| crystal | space group | method | remark | highest optical phonon frequency at Γ [cm^-1] |
|---|---|---|---|---|
| monoclinic Ba2Ag2S2Se | C2/m, monoclinic | PET-OMat-S+D3(BJ) (machine-learned potential) | without LO-TO splitting | 237 |
| tetragonal Sr4BiTe2Br | I4/mmm, tetragonal | MACE-MPA-0+D3(BJ) (machine-learned potential) | without LO-TO splitting | 136 |
| La4GaSb | C2/c | MACE-MPA-0 (machine-learned potential) | without LO-TO splitting | 114 |
| Ir4Co | R-3m | r²SCAN | without LO-TO splitting | 272 |
| Bi3AsSe2 | C2/c | PBEsol | without LO-TO splitting | 151 |
| tetragonal MnGaSi | I4/mmm, tetragonal | PBEsol | without LO-TO splitting | 462 |
| cubic PdAgZnIn | F-43m, cubic | GAM | without LO-TO splitting | 165 |
| hexagonal NbMnAs | P-62m, hexagonal | r²SCAN | not the ground state; doubtful; without LO-TO splitting | 302 |
| monoclinic SnSb3Te6 | Cm, monoclinic | rVV10 | without LO-TO splitting | 153 |
| rhombohedral Ba4CaTe5 | R-3m, rhombohedral | PET-OMat-S (machine-learned potential) | without LO-TO splitting | 175 |
| monoclinic Y2CrMoCSi2 | Cm, monoclinic | PET-OMat-S (machine-learned potential) | without LO-TO splitting | 681 |
| tetragonal Rb5Cl4I | I4/mmm, tetragonal | PBEsol | without LO-TO splitting | 153 |